{"formula": "Tl9GdTe6", "sg": "I4/m", "xc": "r2SCAN+rVV10 and PBEsol", "static εr": 57}
{"formula": "SrZrN2", "sg": "P4/nmm", "xc": "r²SCAN", "static εr": 27}
{"formula": "Ba2CuScO4", "sg": "P4/mmm", "xc": "r²SCAN", "static εr": 18}
{"formula": "YVO3", "sg": "C2/c", "xc": "r2SCAN+U and HSE06", "static εr": 18}